First-principles data

Task: estimate the PET-MAD (a learned potential, repeats: 2x2x1) result for a single sulfur hop from O past Si(IV) to the S atom that replaces O in noncrystalline SiO2 (structural model E, site 31, 120° and 120° Si-O-Si linkages).
Answer: energy change ΔE of the diffusion jump -0.921 eV and migration barrier 1.31 eV